DFT results

Q: What does PBEsol give for the (110) face of FeMn4Ni5 in C2/m (film 7.7 angstroms in thickness)?
A: The magnetic moment is 2.1 μB/atom.

Q: What does PBEsol+SOC give for the (110) face of MnRh2Ti in P4/mmm (film 6.5 angstroms in thickness)?
A: The magnetic moment is 1.0 μB/atom.

Task: estimate the HSE06 result for the (110) face of Co4GaSc5 in P4/mmm (film 4.4 angstroms in thickness).
Answer: magnetic moment 0.3 μB/atom

Task: estimate the PBEsol result for TiNbCo16 in C2/m.
Answer: magnetic moment 1.1 μB/atom

Q: What does AM05 give for the (100) face of Ag2F8Rh in C2/m (film 9.6 angstroms in thickness)?
A: The magnetic moment is 0.2 μB/atom.

Task: estimate the PBEsol result for the (010) surface of IrCo5 in Cm (5.1 Å film).
Answer: magnetic moment 1.6 μB/atom

Q: What does BEEF-vdW give for the (100) face of AlCu3Ti2 in Cmmm (film 6.2 angstroms in thickness)?
A: The magnetic moment is 0.3 μB/atom.

Q: What does HSE06 give for Cd2MnNbO6 in C2 (remark: not the ground state)?
A: The magnetic moment is 0.4 μB/atom.